InGaZnO$_4$ in a low-density amorphous state at 5.53 g/cm³, Ga atom (bonded to 5 O; 2.69 Å from the defect) at interstitial H (charge +1; as a hydroxyl; nearest metals Zn at 2.5 Å, In at 2.6 Å, Zn at 2.6 Å, Ga at 2.7 Å and Zn at 2.9 Å); r2SCAN (remark: such values missed their lab check; a learned potential made the glass; the structure isn't a minimum in HSE06; includes a lasting rearrangement of the glass); gallium-71 quadrupolar coupling C_Q 18.5 MHz; η$_Q$ 0.34
amorphous In-Ga-Zn oxide (In:Ga:Zn = 1:3:2), Ga atom (bonded to 4 O; 3.73 Å from the defect) at interstitial H (charge +1; as a hydroxyl; nearest metals Zn at 2.4 Å, In at 2.4 Å, Zn at 2.5 Å, Zn at 2.7 Å and Zn at 2.7 Å); LAK on r²SCAN geometries (remark: such values missed their lab check; a learned potential made the glass); gallium-71 quadrupolar coupling C_Q 12.7 MHz